Calculated properties

ferroelectric orthorhombic HfO2, (La(Hf)–Y(Hf)) defect complex, charge -1, spin 1/2, about C1 symmetry, nucleus: Hf with 7 O at 2.04 to 2.23 Å, 3.02 Å from the atom with the most spin by PBEsol on HSE06 geometries (remark: this charge is never the stable one; the electron may be partly the host's own) → atomic spin population (Voronoi partitioning) -0.004 electrons
α-Al2O3 (R-3c), Mn on Al's site, charge +1, spin 3/2, about C3 symmetry by r2SCAN on HSE06 geometries → total spin population on the Al atoms 0.03 electrons, total spin population on the Mn atoms 2.82 electrons, total spin population on the O atoms 0.15 electrons
alpha-GaN, (Li(Ga)–Sn(Ga)) defect complex, charge 0, spin 1/2, about C1 symmetry, nucleus: Li with 4 N at 1.94 to 2.34 Å, part of the defect, 2.34 Å from the atom with the most spin by DFT-HSE06 → ⁷Li A-tensor eigenvalue with the smallest absolute value 1.41 MHz, ⁷Li principal hyperfine coupling constant of intermediate magnitude -7.56 MHz, ⁷Li principal hyperfine coupling constant of largest magnitude -7.65 MHz
MgZnSe2 (#115), Te(Se), alloy with an ordered atomic arrangement by DD-RSH-CAM → transition level (2+/0) above E_v 0.40 eV, transition level (2+/0) below E_c 3.35 eV